{"formula": "MgZn2S3", "sg": "Imm2", "case": "(010) surface, 11.6 Å film", "xc": "DFT (PBEsol)", "electron affinity [eV]": 3.82}
{"formula": "NaNiO2(010) surface", "sg": "P21/c", "case": "film thickness 4.5 Å", "xc": "HSE06 hybrid DFT", "electron affinity [eV]": 4.04}
{"formula": "Na2PtS2(010) surface", "sg": "Immm", "case": "film thickness 6.6 Å", "xc": "r2SCAN meta-GGA", "electron affinity [eV]": 3.16}
{"formula": "Tl5InS4", "sg": "C2/m", "case": "2D sheet, 1L", "xc": "HSEsol", "electron affinity [eV]": 3.76}